First-principles data

Q: What does DFT-r2SCAN give for Sr2CuPd3P4 (P-4m2, No. 115) (-3% biaxial strain in the (001) plane)?
A: The volume is 17.5 Å³/atom.

Measurements on BiOBr (P4/nmm) find a band gap of 2.8 eV.
Q: What does M05 give for tetragonal BiOBr?
A: The calculated band gap is 4.19 eV.

Q: What does PET-OMat-S (machine-learned potential) give for FeNi2Sb (Fm-3m) (remark: not the ground state)?
A: The elastic constant C11 is 111.4 GPa, the elastic constant C12 is 123.5 GPa and the elastic constant C44 is 42.87 GPa.

Task: estimate the DFT-r2SCAN result for TiSiGe (Fdd2, No. 43) (+2% uniaxial strain along [100]).
Answer: volume 15.1 Å³/atom

Task: estimate the DFT-PBEsol result for Rb2Au2SeS5 (C2) (remark: doubtful).
Answer: hole mass (harmonic mean over directions) 0.814 m_e

Q: What does PBEsol+DMFT give for Fe13Ge3 (Pm-3m, No. 221)?
A: The largest lasting moment of a d shell in the paramagnet is 2.425 μB and the largest instantaneous moment of a d shell is 2.653 μB.

Task: estimate the DFT-PBEsol result for BaCdTiSe4 (P21/m).
Answer: hole mass (harmonic mean over directions) 0.920 m_e

Q: What does TPSS give for Sc3Ga2Al3P8 (Cmm2, No. 35) (+0.8% biaxial strain in the (001) plane)?
A: The hole mass (harmonic mean over directions) is 1.526 m_e.

Task: estimate the DFT-PBEsol result for CuFe6Ni7 (P4/mmm, No. 123) (at 1.5 GPa).
Answer: net magnetic moment 1.34 μB/atom

Q: What does TASK give for CsLiWO4 (I-4, No. 82)?
A: The calculated band gap is 6.20 eV.

Task: estimate the DFT-HSE06 result for Ta2Co3Cu (R-3m, No. 166) (remark: without LO-TO splitting).
Answer: highest zone-center phonon frequency 418 cm-1

Task: estimate the MACE-MPA-0 (machine-learned potential) result for Hf2TiCrN4 (P2/m, No. 10).
Answer: energy relative to the Cmmm order -3.966 meV/atom